Computed values

formula & space group & system & functional & surface energy [J/m2] \\
\hline
trigonal ordered W0.5Mo0.5N & No. 156 & (11-20) facet, 4.4 Å thin film & DFT (PBE) & 1.29 \\